Simulation summary

formula & space group & case & functional & remark & surface formation energy [J/m^2] \\
\hline
HfGeO$_4$ & I4$_1$/a & (001) slab, slab thickness = 10.6 Å & PBEsol & doubtful: it includes the strain energy of another functional's geometry & 1.19 \\